DFT results

## amorphous In-Ga oxide (In:Ga = 3:1), O atom (of a hydroxyl; neighbours In at 2.20 Å (which has 6 O), In at 2.27 Å (6 O), In at 2.37 Å (5 O); H at 0.977 Å; 0.98 Å from the defect) at interstitial H (charge +1; as a hydroxyl; nearest metals In at 2.5 Å, In at 2.7 Å, In at 2.7 Å, In at 2.9 Å and In at 3.2 Å)
LAK ΔSCF on r2SCAN geometries results
remark: a learned potential made the glass; without the cell's charged background, about 0.2 eV higher per unit of positive charge
O 1s XPS binding energy shift vs. the mean over O atoms in the defect-free film: 1.88 eV

## amorphous Ga-Zn-O with Ga:Zn = 1:1, O atom (neighbours Zn at 1.82 Å (which has 3 O), Zn at 1.86 Å (4 O), Zn at 1.97 Å (4 O); 3.28 Å from the defect) at an O vacancy (charge 0; the missing O was bonded to 2 Ga and 2 Zn; nearest metals Ga at 1.4 Å, Ga at 1.6 Å, Zn at 2.3 Å, Zn at 2.8 Å and Zn at 2.9 Å)
HSE06 ΔSCF on r2SCAN geometries results
remark: not checked against measurements; a learned potential made the glass
O 1s XPS binding energy shift vs. the mean over O atoms in the defect-free film: -1.04 eV

## beta-Ga2O3 (space group C2/m), Ge on Ga's site, charge +1, on the Ga site with 4 O at 1.84 to 1.87 Å, atom: O with 1 Ge at 1.78 Å and 3 Ga at 2.06 to 2.18 Å, 1.8 Å from the defect
r2SCAN ΔSCF results
remark: such values missed their lab check
O 1s core-level shift relative to the same site in the perfect crystal: 0.84 eV
O 1s core-level binding energy shift relative to the average over O sites in the perfect crystal: 0.94 eV
initial-state O 1s binding-energy shift with respect to the corresponding site in the pristine crystal: 0.82 eV
ΔE_B(O 1s) due to final-state effects (vs. the same site in the pristine host): 0.02 eV

## amorphous In-Ga-Zn oxide (In:Ga:Zn = 5:1:6), O atom (neighbours Ga at 1.97 Å (which has 5 O), Zn at 2.06 Å (5 O), In at 2.11 Å (5 O), In at 2.24 Å (6 O); 2.59 Å from the defect) at an O vacancy (charge 0; the missing O was bonded to 3 In and 1 Zn; nearest metals In at 1.5 Å, Zn at 1.8 Å, In at 2.3 Å, In at 2.9 Å and Zn at 3.3 Å)
r2SCAN ΔSCF results
remark: not checked against measurements; a learned potential made the glass
O 1s XPS binding energy shift vs. the mean over O atoms in the defect-free film: 0.33 eV

## low quartz (silicon dioxide), complex of an O vacancy and B at the Si position (V_O–B_Si), charge +1, atom: O with 1 B at 1.35 Å and 1 Si at 1.60 Å, 1.4 Å from the defect
PBEsol ΔSCF on r2SCAN geometries results
remark: such values missed their lab check; an unsure alignment
O 1s XPS chemical shift relative to the defect-free host: 0.70 eV

## Ti3AlC(001)/m-HfO2(001)/Ti3AlC(001) MIM structure, O atom (bonded to 3 Hf at 2.06 to 2.22 Å; 3.0 Å from the defect's centre; 3.2 Å into the monoclinic HfO2(001) from the electrode's outer plane) at interstitial O (2.1 Å into the monoclinic HfO2(001) from the electrode's outer plane) in a stack
r2SCAN ΔSCF results
remark: atoms' shifts narrowly missed their lab check; one small model of the interface; includes a wider rearrangement of the stack; the stack's own moments are left out; the shift's zero is unsure by a few tenths of an eV
O 1s XPS chemical shift relative to the average binding energy 3–5.5 Å from the metal electrode in defect-free monoclinic HfO2(001): -0.44 eV

## amorphous Ga-Zn-O with Ga:Zn = 1:2, O atom (neighbours Ga at 1.86 Å (which has 4 O), Ga at 1.88 Å (4 O), Zn at 2.11 Å (4 O); 2.46 Å from the defect) at interstitial H (charge -1; as H on metal; nearest metals Zn at 1.6 Å, Zn at 1.8 Å, Ga at 2.8 Å, Ga at 2.9 Å and Ga at 3.1 Å)
LAK ΔSCF on r2SCAN geometries results
remark: not checked against measurements; a learned potential made the glass; usually not the lowest form at this charge; without the cell's charged background, about 0.2 eV higher per unit of positive charge
O 1s XPS binding energy shift vs. the mean over O atoms in the defect-free film: -0.10 eV

## (111)Si/SiO2 structure, O atom (bonded to 2 Si at 1.62 Å with an angle of 148°; 2.5 Å from the defect's centre; 1.0 Å into the amorphous SiO2 from the interface) at interstitial H (charge +1; 0.7 Å into the Si from the interface) in a stack
HSE06 ΔSCF results
remark: atoms' shifts narrowly missed their lab check; one small model of the interface
O 1s core-level shift with respect to the mean binding energy in the interior of a-SiO2 without the defect: -0.08 eV

## clean NiAl(110), O atom (bonded to C; one of 4 alike) of intact adsorbed Mo(CO)6, coverage 1.08 per nm²
RPBE ΔSCF on r2SCAN+rVV10 geometries results
remark: not checked against measurements; at best metastable, as a reacted form is lower
O 1s XPS chemical shift (work function of the adsorbate-free surface added) from O bound to C in gas-phase molybdenum hexacarbonyl: -2.29 eV

## amorphous SiO2 capped with amorphous HfO2, O atom (bonded to 1 Si at 1.62 Å and 2 Hf at 2.13 to 2.32 Å; 2.4 Å from the defect's centre; 1.0 Å into the amorphous HfO2 from the interface) at an O vacancy (charge 0; 2.7 Å into the amorphous HfO2 from the interface) in a stack
r2SCAN ΔSCF on HSE06 geometries results
remark: atoms' shifts narrowly missed their lab check; one small model of the interface
O 1s core-level shift with respect to the mean binding energy in the interior of a-HfO2 without the defect: 0.82 eV

## indium gallium zinc oxide (space group P2/m), complex of Si at the Ga position and Si at the Ga position (Si_Ga–Si_Ga), Ga and Zn ordered in rows, charge +2, atom: O with 1 Si at 1.66 Å, 1 Ga at 2.01 Å and 1 Zn at 2.12 Å, 1.7 Å from the defect
HSE06 ΔSCF on r2SCAN geometries results
remark: such values missed their lab check
O 1s core-level shift relative to the same site in the perfect crystal: 1.40 eV
O 1s core-level binding energy shift relative to the average over O sites in the perfect crystal: 1.67 eV

## monoclinic HfO2 (space group P21/c), Al on Hf's site, charge -1, atom: O with 3 Hf at 2.05 to 2.10 Å, 2.8 Å from the defect
r2SCAN ΔSCF results
remark: such values missed their lab check
O 1s core-level shift relative to the same site in the perfect crystal: -0.87 eV
O 1s core-level binding energy shift relative to the average over O sites in the perfect crystal: -0.63 eV
initial-state O 1s binding-energy shift with respect to the corresponding site in the pristine crystal: -0.90 eV
ΔE_B(O 1s) due to final-state effects (vs. the same site in the pristine host): 0.03 eV